Crystal  Space group  Case  Method  Remark  Largest spin moment on one atom [μB]
Ni₃B₂MnO₈  Pmc2₁, orthorhombic  -  r²SCAN  -  3.230
CuAlSb4O12  P2/m  -  HSE  -  0.095
Sr2CoAg  Pnma  -  GGA-PBE  -  1.380
Fe₃LaB₄O₁₂  R32, rhombohedral  +0.75% biaxial strain in the (0001) plane  HSE  not the ground state  4.285